r²SCAN gives CaBePH [P3m1, No. 156] a minimum Be–H interatomic distance of 1.47 Å, a minimum Be–P interatomic distance of 2.22 Å and a minimum Ca–H interatomic distance of 2.23 Å. r²SCAN gives intermetallic Zr3NbAl12 [P4mm, No. 99] a minimum Nb–Al interatomic distance of 2.80 Å, a NN Al–Al separation of 2.81 Å and a minimum Zr–Al interatomic distance of 2.81 Å. r2SCAN+rVV10 predicts that Fr2SeCl4 [I4/mmm, No. 139] has a minimum Se–Cl interatomic distance of 2.47 Å and a minimum Fr–Cl interatomic distance of 3.58 Å. r2SCAN+U predicts that Cu2FeO2(BO3) [P1, No. 1] has a minimum B–O interatomic distance of 1.36 Å, a minimum Cu–O interatomic distance of 1.87 Å and a minimum Fe–O interatomic distance of 1.91 Å. r²SCAN predicts that Ac2MgH8 [Imm2] has a minimum Mg–H interatomic distance of 2.00 Å, a NN H–H separation of 2.39 Å and a minimum Ac–H interatomic distance of 2.43 Å. r²SCAN gives Ag4Sb3S8 [R-3m, No. 166] a minimum Ag–S interatomic distance of 2.41 Å, a minimum Sb–S interatomic distance of 2.68 Å and a NN Ag–Ag separation of 2.74 Å. r²SCAN predicts that strontium magnesium palladium germanide (SrMgPd2Ge2) [P-3m1, No. 164] has a minimum Pd–Ge interatomic distance of 2.56 Å, a minimum Mg–Pd interatomic distance of 2.75 Å and a minimum Sr–Ge interatomic distance of 3.30 Å. r²SCAN gives Y11Pt4Zn9 [Cmmm] a minimum Y–Pt interatomic distance of 2.83 Å, a minimum Pt–Zn interatomic distance of 2.88 Å, a NN Zn–Zn separation of 2.94 Å and a minimum Y–Zn interatomic distance of 3.03 Å. r²SCAN gives cesium tantalum fluoride (Cs2TaF7) [C2/c, No. 15] a minimum Ta–F interatomic distance of 1.95 Å and a minimum Cs–F interatomic distance of 2.92 Å. r²SCAN predicts that uranium copper antimonide (U3Cu2Sb3) [P63/mmc, No. 194] has a minimum Cu–Sb interatomic distance of 2.67 Å, a minimum U–Cu interatomic distance of 2.91 Å and a minimum U–Sb interatomic distance of 3.18 Å. r²SCAN gives scandium rhodium silicide (ScRh4Si2) [Pnma, No. 62] a minimum Rh–Si interatomic distance of 2.30 Å and a minimum Sc–Rh interatomic distance of 2.66 Å. r²SCAN gives intermetallic RhPd3Zn4 [Pmmm, No. 47] a minimum Rh–Zn interatomic distance of 2.58 Å and a minimum Pd–Zn interatomic distance of 2.60 Å. r²SCAN gives niobium manganese gallium carbide (Nb3MnGa2C2) [P3m1, No. 156] a minimum Mn–C interatomic distance of 2.08 Å, a minimum Nb–C interatomic distance of 2.16 Å, a minimum Mn–Ga interatomic distance of 2.68 Å and a minimum Nb–Ga interatomic distance of 2.81 Å. r²SCAN gives intermetallic Zr4NiCu [Cmmm, No. 65] a minimum Zr–Cu interatomic distance of 2.82 Å and a minimum Zr–Ni interatomic distance of 2.82 Å. r²SCAN gives intermetallic Cr2RuIr5 [Amm2, No. 38] a minimum Cr–Ir interatomic distance of 2.65 Å and a minimum Cr–Ru interatomic distance of 2.65 Å. r2SCAN+rVV10 predicts that intermetallic Sr8SnBi5 [I-4, No. 82] has a minimum Sr–Bi interatomic distance of 3.36 Å and a minimum Sr–Sn interatomic distance of 3.48 Å. r2SCAN+U+rVV10 gives CuSO4 (copper(II) sulfate) [Pban, No. 50] a minimum S–O interatomic distance of 1.48 Å and a minimum Cu–O interatomic distance of 1.96 Å. r²SCAN gives palladium gold telluride (Pd2AuTe3) [P-3m1, No. 164] a minimum Pd–Te interatomic distance of 2.61 Å and a minimum Pd–Au interatomic distance of 2.88 Å. r2SCAN+rVV10 gives intermetallic La2FeCo [R3m, No. 160] a minimum Fe–Co interatomic distance of 2.33 Å, a minimum La–Co interatomic distance of 3.03 Å and a minimum La–Fe interatomic distance of 3.03 Å. r²SCAN predicts that intermetallic HfIr2Pd [P4/mmm, No. 123] has a minimum Hf–Ir interatomic distance of 2.79 Å and a minimum Ir–Pd interatomic distance of 2.79 Å. r2SCAN+U predicts that CrPa(AsO4)2 [Cm, No. 8] has a minimum As–O interatomic distance of 1.66 Å, a minimum Cr–O interatomic distance of 2.13 Å and a minimum Pa–O interatomic distance of 2.23 Å. r2SCAN+rVV10 gives Cs2RbInBi2 [Ibam] a minimum In–Bi interatomic distance of 3.01 Å, a minimum Rb–Bi interatomic distance of 3.66 Å and a minimum Cs–Bi interatomic distance of 3.82 Å. r2SCAN+rVV10 gives ZrW2O8 (zirconium tungstate) [P-3m1, No. 164] a minimum W–O interatomic distance of 1.72 Å and a minimum Zr–O interatomic distance of 2.08 Å. r²SCAN gives Fr3AgF4 [Immm] a minimum Ag–F interatomic distance of 2.33 Å and a minimum Fr–F interatomic distance of 3.02 Å.